First-principles data

compound	system	theory	remark	log10 of the rate constant in cm³ molecule⁻¹ s⁻¹ (100 °C, high-pressure limit)	log10 of the rate constant in cm³ molecule⁻¹ s⁻¹ (200 °C, high-pressure limit)	log10 of the rate constant in cm³ molecule⁻¹ s⁻¹ (300 °C, high-pressure limit)	log10 of the rate constant in cm³ molecule⁻¹ s⁻¹ (400 °C, high-pressure limit)
the gas-phase protolysis Ga(CH3)3 + HI → Ga(CH3)2I + CH4	-	transition-state theory with Eckart tunneling on CCSD(T)//ωB97X-D3(BJ)	the same calculation in ωB97M-V missed its lab check on rates; its basis overbinds saddles with such heavy atoms, so the barrier is probably too low	-15.8	-15.2	-14.8	-14.4
gas-phase oxidative addition Ru(CH3)Cp(CO) + NH3 → RuH(CH3)(NH2)Cp(CO)	-	transition-state theory with Eckart tunneling on ωB97M-V//ωB97X-D3(BJ)	this method missed its lab check on rates; may be far slower at low pressure	-21.0	-19.6	-18.6	-17.8
abstraction MoCl4(g) + H(g) → MoCl3(g) + HCl(g)	-	transition-state theory with Eckart tunneling on PW6B95-D3(BJ)//ωB97X-D3(BJ)	not checked against measurements; overstated, as the saddle lies below the reactants	-9.7	-9.9	-10.0	-10.0
abstraction VCl4(g) + H(g) → VCl3(g) + HCl(g)	-	transition-state theory with Eckart tunneling on PW6B95-D3(BJ)//ωB97X-D3(BJ)	not checked against measurements	-11.0	-10.8	-10.6	-10.5
gas-phase oxidative addition of SiH2Cl2 to Co(CO)2(NO) to form CoH(SiHCl2)(CO)2(NO)	-	transition-state theory with Eckart tunneling on ωB97M-V//ωB97X-D3(BJ)	this method missed its lab check on rates; in ωB97M-V at 300 °C it's limited by the product's own Gibbs energy, so only an upper bound; spin-contaminated; part of the path wasn't followed, so the barrier may be higher; overstated, as the saddle lies below the reactants; may be far slower at low pressure; the bond is only partly broken in the product	-9.9	-10.9	-11.7	-12.3
gas-phase reaction MoH2Cp2 + SiCl(OSiH3)3 → MoH2CpCl + Si(OSiH3)3(cyclo[CHCHCHCHCH])	second reactant: a molecular model of a chloride; surface modeled: silica	transition-state theory with Eckart tunneling on ωB97M-V//ωB97X-D3(BJ)	not checked against measurements	-45.1	-39.3	-35.5	-32.8
gas-phase ligand exchange Si(CH3)3(N(CH3)2) + Al(CH3)3 → Si(CH3)4 + Al(N(CH3)2)(CH3)2	-	transition-state theory with Eckart tunneling on PBE0-D3(BJ)//ωB97X-D3(BJ)	not checked against measurements	-26.4	-24.5	-23.2	-22.2
gas-phase abstraction Ru(Me-amd)2(CO)2 + H → Ru(CH3NC(CH2)NCH3)(Me-amd)(CO)2 + H2	Me-amd: N,N'-dimethylacetamidinate	transition-state theory with Eckart tunneling on ωB97M-V//ωB97X-D3(BJ)	not checked against measurements	-15.5	-14.7	-14.1	-13.6
metathesis reaction HfI4 + Al(CH3)3 → Hf(CH3)I3 + Al(CH3)2I in the gas phase	-	transition-state theory with Eckart tunneling on PW6B95-D3(BJ)//ωB97X-D3(BJ)	not checked against measurements; a lower saddle may exist; one step's saddle wasn't found in DFT; overstated, as the saddle lies below the reactants	-15.0	-14.9	-14.7	-14.6
gas-phase protolysis Ru(dmpd)2 + HCl → Ru(dmpd)Cl + Hdmpd	Hdmpd: 2,4-dimethyl-1,3-pentadiene, dmpd: 2,4-dimethylpentadienyl	transition-state theory with Eckart tunneling on PBE0-D3(BJ)//ωB97X-D3(BJ)	the same calculation in ωB97M-V missed its lab check on rates	-19.5	-18.2	-17.3	-16.7
gas-phase ligand exchange Rh(CH2CHCHCH2)Cp + Al(CH3)3 → Rh(CH2CHCHCH2)(CH3) + Al(CH3)2Cp	-	transition-state theory with Eckart tunneling on PBE0-D3(BJ)//ωB97X-D3(BJ)	not checked against measurements; in ωB97M-V at 300 °C it's limited by the products' separation, so only an upper bound	-33.4	-28.0	-24.4	-21.9
abstraction Ga(CH3)3(g) + H(g) → Ga(CH2)(CH3)2(g) + H2(g)	-	transition-state theory with Eckart tunneling on PW6B95-D3(BJ)//ωB97X-D3(BJ)	-	-13.4	-12.8	-12.3	-12.0
the gas-phase protolysis SiCl4 + CH3OH → SiCl3OCH3 + HCl	-	transition-state theory with Eckart tunneling on ωB97M-V//ωB97X-D3(BJ)	this method missed its lab check on rates	-23.5	-21.5	-20.1	-19.2
abstraction WO2Cl2(g) + H(g) → WO2Cl(g) + HCl(g)	-	transition-state theory with Eckart tunneling on r2SCAN-D4//ωB97X-D3(BJ)	not checked against measurements; strong spin-orbit coupling is left out	-12.4	-12.0	-11.7	-11.5
metathesis reaction GeCl4 + Si2H6 → GeHCl3 + SiH3SiH2Cl in the gas phase	-	transition-state theory with Eckart tunneling on r2SCAN-D4//ωB97X-D3(BJ)	not checked against measurements	-36.0	-31.3	-28.1	-25.9
gas-phase abstraction Ru(CH2CHCHCH2)(PhEt) + H → Ru(cyclo[C(CHCH3)CHCHCHCHCH])(CH2CHCHCH2) + H2	PhEt: ethylbenzene	transition-state theory with Eckart tunneling on ωB97M-V//ωB97X-D3(BJ)	not checked against measurements	-13.8	-13.2	-12.8	-12.4